First-principles data

monoclinic (P21/c) ZrO2 with Al on 6.25% of the cation sites and Ta on 6.25% of the cation sites, stress-free, one quasi-random Zr28Al2Ta2O64 cell
functional: r2SCAN+rVV10
Al effective coordination number: 5.4
average bond distance of Al to its bonded neighbors: 1.948 Å
Zr effective coordination number: 6.6
average bond distance of Zr to its bonded neighbors: 2.133 Å
Ta effective coordination number: 6.6
average bond distance of Ta to its bonded neighbors: 2.039 Å